{"formula": "GaZnIr2(110)", "sg": "P4/mmm", "case": "film thickness 6.4 Å", "xc": "r²SCAN+SOC", "average DOS within approximately ±0.2 eV of the Fermi level [states/eV per atom]": 0.674}